First-principles data

Q: What does revPBE give for hexagonal KCuAs (P6_3/mmc) (remark: doubtful: it includes the strain energy of another functional's geometry)?
A: The formation energy is -0.21 eV/atom.

Q: What does DFT-LDA give for trigonal Ge2Sc2S5 (P-3m1)?
A: The formation energy is -1.30 eV/atom.

Task: estimate the PBE+rVV10L result for tetragonal TiNbRu2 (P4/mmm) (remark: doubtful: it includes the strain energy of another functional's geometry).
Answer: formation energy -0.48 eV/atom

Task: estimate the SevenNet-l3i5 (machine-learned potential) result for a free-standing 2D crystal of TiFeCl6.
Answer: formation energy -1.27 eV/atom